DFT results

Task: estimate the LAK on r2SCAN geometries result for a Zn atom (bonded to 5 O at 1.97 to 2.16 Å) in amorphous InGaZnO4 of low density (5.24 g/cm³) (defect-free, quenched sample 2) (remark: such values missed their lab check; a learned potential made the glass; the sign means little, as η is near 1).
Answer: ⁶⁷Zn quadrupolar coupling constant C_Q 19.3 MHz